DFT results

## ordered Ga0.25Al0.75As (space group I-42m, no. 121), Ga_Al× (site 2 of 2), 32-atom cell, from the pure elements
MACE-MPA-0 (machine-learned potential) results
formation enthalpy: 0.25 eV

## ordered In0.625Al0.375Sb (space group Pm, no. 6), V_Sb× (site 8 of 8), 32-atom cell, from the pure elements
r2SCAN+SOC results
remark: doubtful: it includes the strain energy of another functional's geometry
formation enthalpy: 2.62 eV

## YNiBi (space group I-4m2, no. 119), V_Y×, under +2% of biaxial strain in the (001) plane, 24-atom cell, from the pure elements
DFT (PBEsol) results
formation enthalpy: 4.02 eV

## Mg3LaAl8 (space group P3), neutral Al vacancy (site 1 of 4), 36-atom cell, from the pure elements
PET-OMAD-S (machine-learned potential) results
formation enthalpy: 0.66 eV

## SrMg9Pd3 (space group P-1, no. 2), V_Mg× (next to 7 Mg and 3 Pd), 26-atom cell, from the pure elements
PET-OMat-S (machine-learned potential) results
formation enthalpy: 0.98 eV

## LaPtCu4 (space group F-43m), neutral Pt vacancy, 24-atom cell, from the pure elements
optB88-vdW results
remark: doubtful: it includes the strain energy of another functional's geometry
formation enthalpy: 1.95 eV

## Sn2Si6C7Ge (space group Cm, no. 8), V_Si× (site 3 of 6), 32-atom cell, from the pure elements
DFT (PBEsol) results
remark: doubtful: the cell, or its vacuum, may be too small for this result
formation enthalpy: 4.26 eV

## Hf3Zr3C2N4 (space group P3m1, no. 156), V_C× (next to 6 Zr), 36-atom cell, from the pure elements
DFT (PBEsol) results
formation enthalpy: 1.48 eV

## YRh2Bi2 (space group Pmmn), neutral Bi interstitial, 30-atom cell, from the pure elements
HSE06 hybrid DFT results
remark: doubtful: it includes the strain energy of another functional's geometry
formation enthalpy: 1.88 eV

## ScPd14Zn (space group P4/mmm, no. 123), V_Pd× (site 2 of 5), 32-atom cell, from the pure elements
HSE06 hybrid DFT results
remark: doubtful: it includes the strain energy of another functional's geometry
formation enthalpy: 1.13 eV

## ordered WS0.5Te1.5 (space group Pmn21, no. 31), V_W× (next to 6 Te), 24-atom cell, from the pure elements
HSE06 hybrid DFT results
remark: doubtful: it includes the strain energy of another functional's geometry
formation enthalpy: 2.81 eV

## TaNb2WCo8 (space group P3m1, no. 156), V_Co× (site 2 of 4), 36-atom cell, from the pure elements
HSE06 hybrid DFT results
remark: doubtful: it includes the strain energy of another functional's geometry
formation enthalpy: -14.17 eV

## NbAuAl (space group P63/mmc, no. 194), V_Nb×, 36-atom cell, from the pure elements
DFT (PBEsol) results
formation enthalpy: 1.05 eV

## Ca3RhGa3Ge2 (space group P-62m, no. 189), Ge_Ga×, 27-atom cell, from the pure elements
r2SCAN meta-GGA results
formation enthalpy: 0.03 eV

## Ca2Rh3As (space group R-3m), neutral B interstitial, 24-atom cell, from the pure elements
DFT (PBEsol) results
formation enthalpy: 1.48 eV

## Sc4BiAsSe2 (space group P2/m, no. 10), V_Se× (site 2 of 2), 32-atom cell, from the pure elements
DFT (PBEsol) results
formation enthalpy: 4.02 eV

## MgPb3S3Se (space group R3m, no. 160), Mg_Pb× (site 1 of 3), 32-atom cell, from the pure elements
MS0 results
remark: doubtful: it includes the strain energy of another functional's geometry
formation enthalpy: -1.65 eV

## NaSr2InBr6 (space group R3, no. 146), V_Br× (site 2 of 2), 30-atom cell, from the pure elements
rev-vdW-DF2 results
remark: doubtful: it includes the strain energy of another functional's geometry
formation enthalpy: 3.98 eV

## KCdSbCl6 (space group P312, no. 149), H_i×, 27-atom cell, from the pure elements
r2SCAN meta-GGA results
formation enthalpy: 1.58 eV

## CaSnN2 (space group I-42d, no. 122), V_N×, 32-atom cell, from the pure elements
DFT (PBEsol) results
formation enthalpy: 1.67 eV

## InGaAlP3 (space group Pm, no. 6), V_In× (site 1 of 2), 24-atom cell, from the pure elements
PET-OMAD-S (machine-learned potential) results
formation enthalpy: 3.94 eV

## Mg2Ir3Zn6 (space group C2/m, no. 12), V_Ir× (next to 1 Ir, 3 Mg and 8 Zn), 33-atom cell, from the pure elements
r2SCAN+SOC results
remark: doubtful: it includes the strain energy of another functional's geometry
formation enthalpy: 1.17 eV

## In2Ga2P3As (space group Pm, no. 6), Ga_As× (next to 3 Ga and 1 In), 32-atom cell, from the pure elements
PET-OMat-S (machine-learned potential) results
formation enthalpy: 1.75 eV

## Ca6AuAg (space group I4/mmm), neutral H interstitial, 32-atom cell, from the pure elements
r2SCAN meta-GGA results
formation enthalpy: -0.76 eV

## Sn3Ge7Si2 (space group C2, no. 5), Ge_Si×, 36-atom cell, from the pure elements
r2SCAN meta-GGA results
formation enthalpy: -0.11 eV

## Ca2NH (space group Fd-3m, no. 227), V_N×, 32-atom cell, from the pure elements
DFT (PBEsol) results
formation enthalpy: 3.16 eV

## CsH6AsC2Se2 (space group C2/c, no. 15), V_Cs×, 48-atom cell, from the pure elements
PET-OMat-S (machine-learned potential) results
formation enthalpy: 2.89 eV

## V12MnAl3 (space group Pmmm, no. 47), v_V× (site 2 of 5), 32-atom cell, from the pure elements
PET-OMAD-S (machine-learned potential) results
formation enthalpy: 1.98 eV

## Ba2MgF6 (space group P-3m1, no. 164), Li_i×, 27-atom cell, from the pure elements
HSE06 hybrid DFT results
remark: doubtful: it includes the strain energy of another functional's geometry
formation enthalpy: 2.25 eV

## MoVS3Se (space group Pmm2, no. 25), Mo_V× (next to 2 S and 4 Se), 24-atom cell, from the pure elements
DFT-LDA results
remark: doubtful: it includes the strain energy of another functional's geometry
formation enthalpy: -0.17 eV

## Cd2OS (space group Pnma), neutral Cd interstitial, 32-atom cell, from the pure elements
HSE06 hybrid DFT results
remark: doubtful: it includes the strain energy of another functional's geometry
formation enthalpy: 2.37 eV

## Nb13Au3 (space group Pmmm), neutral C interstitial, 32-atom cell, Nb-rich
PET-MAD-S 1.6 (machine-learned potential) results
formation enthalpy: -0.08 eV